DFT results

crystal  space group  system  method  remark  result
titanium zirconium germanide TiZrGe  Ima2, orthorhombic  -  MS0  -  electronic DOS in a window of about ±0.2 eV centered on the Fermi energy 0.481 states/eV per atom
lead silicide PbSi₃  C2/m, monoclinic  -  r2SCAN+SOC  -  electronic DOS in a window of about ±0.2 eV centered on the Fermi energy 0.065 states/eV per atom
Ca-Li compound CaLi₂  Fd3̄m, cubic  -  AM05  -  electronic DOS in a window of about ±0.2 eV centered on the Fermi energy 0.809 states/eV per atom
Li-Zr compound LiZr₃  P6₃/mmc, hexagonal  -  DFT-HSE06  doubtful: the average over energy may be far from the value at the Fermi level itself, and can even change the other way  electronic DOS in a window of about ±0.2 eV centered on the Fermi energy 1.040 states/eV per atom
ruthenium aluminum germanide Ru₄Al₃Ge  Pmmm, orthorhombic  -  SCAN+rVV10  -  electronic DOS in a window of about ±0.2 eV centered on the Fermi energy 0.646 states/eV per atom
Sn₃S₂Se₂Te₂  P3m1, trigonal  -  HISS  -  electronic DOS in a window of about ±0.2 eV centered on the Fermi energy 0.112 states/eV per atom
Zn-Cd-Al compound Zn₂CdAl₂  I4/mmm, tetragonal  on the lattice of Zn2InAl2  HISS  -  electronic DOS in a window of about ±0.2 eV centered on the Fermi energy 0.305 states/eV per atom
moncheite (PtTe₂)  -  -1% uniaxial strain along [11-20]  DFT (LDA)  -  electronic DOS in a window of about ±0.2 eV centered on the Fermi energy 0.430 states/eV per atom; mean Fermi speed 6.032 10⁵ m/s; strain energy Es 0.823 meV/atom; stress along the uniaxial loading direction (positive for tension) -1.005 GPa
titanium tin platinum selenide TiSnPtSe₆  P3m1, trigonal  -  optB88-vdW  -  electronic DOS in a window of about ±0.2 eV centered on the Fermi energy 0.245 states/eV per atom
barium phosphide Ba₂P  I4/mmm, tetragonal  on the lattice of Ba2As  DFT-HSE06  -  electronic DOS in a window of about ±0.2 eV centered on the Fermi energy 0.374 states/eV per atom
Ba-Pt compound BaPt₃  R3̄m, rhombohedral  -4.5% uniaxial strain along [11-20]  DFT (LDA)  -  electronic DOS in a window of about ±0.2 eV centered on the Fermi energy 0.576 states/eV per atom; mean Fermi speed 5.276 10⁵ m/s
Pt-Rh-Al compound PtRhAl₂  I4̄m2, tetragonal  on the lattice of PtNiAl2  DFT-r2SCAN  -  electronic DOS in a window of about ±0.2 eV centered on the Fermi energy 0.395 states/eV per atom; mean Fermi speed 6.225 10⁵ m/s; direction-averaged ωp 6.009 eV; ħω_p,ab 6.243 eV; ħω_p,c 5.512 eV; orientation-averaged ρλ product 9.702 10⁻¹⁶ Ω m²
Ti2SiC  P4/mmm  -  DFT-PBEsol  -  electronic DOS in a window of about ±0.2 eV centered on the Fermi energy 0.213 states/eV per atom; mean Fermi speed 3.304 10⁵ m/s; Hill shear modulus 82.15 GPa; isotropic Young's modulus in the Voigt–Reuss–Hill (VRH) scheme 211.6 GPa; C11 286.3 GPa; C12 151.7 GPa
Zr-Co-Ni-Ga compound Zr₃CoNi₂Ga₃  P6̄2m, hexagonal  -  DFT (LDA)  -  electronic DOS in a window of about ±0.2 eV centered on the Fermi energy 0.695 states/eV per atom
Ga₃AlP₂Sb₂  P3m1, trigonal  -  r2SCAN+rVV10  -  electronic DOS in a window of about ±0.2 eV centered on the Fermi energy 0.021 states/eV per atom
In2B3P5  Imm2  on the lattice of Ga2B3P5  DFT-HSE06  -  electronic DOS in a window of about ±0.2 eV centered on the Fermi energy 0.029 states/eV per atom
WSTe  C2/m, monoclinic  -  PBEsol+SOC  -  electronic DOS in a window of about ±0.2 eV centered on the Fermi energy 0.311 states/eV per atom
Hf₃TiC₂Si₂  P3m1, trigonal  -  DFT-r2SCAN  -  electronic DOS in a window of about ±0.2 eV centered on the Fermi energy 0.330 states/eV per atom
CaLaPdCu  Amm2  -  MS-B86bl  -  electronic DOS in a window of about ±0.2 eV centered on the Fermi energy 0.679 states/eV per atom; mean Fermi speed 3.913 10⁵ m/s
Y-Pt compound YPt  Pm3̄m, cubic  -  MS-B86bl  -  electronic DOS in a window of about ±0.2 eV centered on the Fermi energy 0.506 states/eV per atom; mean Fermi speed 8.694 10⁵ m/s; direction-averaged ωp 7.024 eV; orientation-averaged ρλ product 8.839 10⁻¹⁶ Ω m²
ZrMoZn4  F-43m  +0.5% biaxial strain in the (111) plane  LAK  -  electronic DOS in a window of about ±0.2 eV centered on the Fermi energy 0.398 states/eV per atom
Ni4Au  R-3m  at 2 GPa  DFT-PBEsol  -  electronic DOS in a window of about ±0.2 eV centered on the Fermi energy 1.521 states/eV per atom; near-EF spin polarization -75.83 %; maximum local spin moment 0.682 μB
TiMo2AlN4  P3m1  -  DFT-PBEsol  -  electronic DOS in a window of about ±0.2 eV centered on the Fermi energy 0.403 states/eV per atom; Hill shear modulus 56.07 GPa; isotropic Young's modulus in the Voigt–Reuss–Hill (VRH) scheme 156.0 GPa; C11 286.1 GPa; C12 209.2 GPa; C13 185.4 GPa
yttrium copper silicide YCu₂Si  P6₃/mmc, hexagonal  -  r2SCAN+SOC  -  electronic DOS in a window of about ±0.2 eV centered on the Fermi energy 0.482 states/eV per atom